At the DFT-HSE06 level, ZrCuCsTe3 (space group Cmcm) shows a computed minimum direct band gap of 0.26 eV and a computed band gap with SOC of 0.00 eV.

According to DFT-HSE06, VCu3Te4 (space group P-42m) has a computed minimum direct band gap of 0.51 eV and a computed band gap with SOC of 0.43 eV.

According to DFT-HSE06, K2Zn(SeO4)2·6H2O (space group P2_1/c) has a computed minimum direct band gap of 6.09 eV, a computed band gap with SOC of 6.09 eV, a mass density of 2.51 g/cc and a decomposition energy (negative if stable) of -9 meV/atom.

At the DFT-HSE06 level, As4S6 (space group Fd-3m) shows a computed minimum direct band gap of 2.97 eV. Measurements on As4S6 (phase not stated) find a smallest direct gap of 2.9 eV (single crystal, 10 K, strong direct-transition edge, optical absorption).